We ran LAK ΔSCF on r2SCAN geometries on a hydroxyl's O at an O vacancy holding two H (charge +2) in amorphous indium gallium zinc oxide with an atomic ratio of In:Ga:Zn = 3:1:1 (remark: a learned potential made the glass; some sites include a lasting rearrangement of the glass) and found that its site-to-site variation (1σ) in the O 1s core-level shift across 8 sites is 0.46 eV.